DFT results

At the r2SCAN level, a two-dimensional structure of monoclinic VSnSe₄ (C2/m) (2 layers thick) (remark: doubtful) shows a spin polarization P close to the Fermi level of 63.97 %.
According to r2SCAN+D3(BJ), a neutral Se-on-Mo antisite defect (Se_Mo) in trigonal TiMoS₃Se (P3m1) (simulation box of 24 atoms) has an average outward breathing displacement of the defect's nearest neighbours of 0.103 Å and a maximum atomic displacement in the host lattice of 0.135 Å.
At the PBEsol level, the trigonal SbTe (101̄0) surface (P3̄m1) (film thickness 8.7 Å) shows a vacuum work function of 3.99 eV.
At the r2SCAN+rVV10 level, the (001) surface of NaMgF3 (Pnma) (5.4 Å film) shows an ionization potential (IP) of 8.18 eV.
According to PBEsol, orthorhombic Ru₂Rh (Cmcm) has a D(E) averaged from about 0.2 eV below to about 0.2 eV above EF of 0.826 states/eV per atom.
At the PBE+D3(BJ) level, a neutral Se-on-S antisite defect (Se_S) in trigonal ordered HfS₀.₅Se₁.₅ (P3m1) (biaxially strained by -2% in the (0001) plane, supercell of 24 atoms, pure-element chemical potentials) shows a defect formation energy of 0.58 eV.
At the rev-vdW-DF2 level, a B-for-C substitution (B_C) (site 3 of 4) in monoclinic ordered SnSi₁.₅Ge₀.₅C₂ (Cm) (1-in-12 replacement) (remark: doubtful: it includes the strain energy of another functional's geometry) shows a substitutional energy of -1.02 eV.
According to PBEsol, monoclinic Mg₂Ge₃O₈ (C2/m) has a calculated band gap of 3.30 eV.
At the PET-OMat-S+D3(BJ) (machine-learned potential) level, hexagonal SnMoS₄ (P6̄m2) shows a stiffness matrix element C44 of 4.33 GPa and a Poisson's ratio νH in the Hill approximation of 0.310.
According to PBE+D3(BJ), Hf2ZrTiCl12 (P-31m) has a ρ_calc of 3.757 g cm⁻³, a mean nearest-neighbour (NN) spacing of 2.492 Å, a unit cell dimension a of 6.300 Å, a c of 11.85 Å, a mean nearest-neighbour (NN) distance of zirconium for a coordination number of 6 of 2.537 Å and a mean nearest-neighbour (NN) distance of titanium for a coordination number of 6 of 2.466 Å.
According to r2SCAN, a Cl-for-S substitution (Cl_S) (next to 3 Re) in rhombohedral MoRe₃S₄Te₄ (R3m) (1-in-8 replacement) has a substitutional energy of 1.36 eV.
At the SevenNet-0 (machine-learned potential) level, monoclinic ordered Ge₀.₅Si₀.₅O₂ (C2) shows an average volume per atom of 16.4 A^3/atom.
At the MACE-MPA-0+D3(BJ) (machine-learned potential) level, hexagonal Al₂GaB₃N₃As₃ (P6̄2m) (remark: doubtful: it relaxed to a cell whose proportions differ from the given one's by over 8%) shows a ΔHf of -0.12 eV per atom.
According to MACE-MPA-0 (machine-learned potential), tetragonal Sr₂HfRuO₆ (P4/mmm) has an average volume per atom of 13.5 A^3/atom.
At the optB88-vdW level, an In-for-Mo substitution (In_Mo) in hexagonal TaMoSe₄ (P6̄m2) (1-in-4 replacement) (remark: doubtful: it includes the strain energy of another functional's geometry) shows a substitutional energy of 3.71 eV.
According to PBE, an In-for-Sn substitution (In_Sn) in tetragonal ordered Sn₀.₅Ge₀.₅Se₂ (I4̄) (1-in-5 replacement) has a calculated width of the largest electronic gap close to EF of 1.312 eV and a calculated HOMO-LUMO gap of 0.000 eV.
At the WC level, a Bi-for-Ge substitution (Bi_Ge) (site 1 of 2) in monoclinic Ge₃TiO₈ (C2/m) (16.7% Bi-doped) shows a calculated width of the largest electronic gap close to EF of 0.415 eV and a calculated HOMO-LUMO gap of 0.000 eV.
According to r2SCAN, C substituting for N (next to 1 Ge and 2 Si) in Ge3Si3N8 (P-6) (1 in 24) has a substitutional energy of 3.05 eV.
According to SevenNet-l3i5+D3(BJ) (machine-learned potential), CaPbHfTiO6 (I-4) has a maximum phonon frequency at Γ (simulation cell) of 798.5 1/cm.
According to PBE0@PBE, the monoclinic ordered Rb₀.₄K₀.₆Cl (010) surface (C2/m) (film thickness 8.0 Å) has a calculated direct band gap of 6.166 eV.
According to rev-vdW-DF2, a two-dimensional structure of α-tin monoxide (P4/nmm) (1L) has a cleaving energy of 0.41 J/m^2.
In experiments on CdS (wurtzite, zincblende), the band gap is 2.42 eV (300 K, direct). At the PBE+D3(BJ) level, rocksalt cadmium sulfide (Fm3̄m) shows a calculated width of the largest electronic gap close to EF of 0.254 eV and a calculated HOMO-LUMO gap of 0.254 eV.
According to HSE06@PBE, the monoclinic ordered Ga₀.₂₅Al₀.₇₅N (010) surface (Cm) (film thickness 6.3 Å) has an ionization potential (IP) of 6.75 eV.
According to PW91, a Se-for-N substitution (Se_N) in trigonal ditantalum nitride (P3̄m1) (1-in-9 replacement) (remark: doubtful: it includes the strain energy of another functional's geometry) has a substitutional energy of 5.36 eV.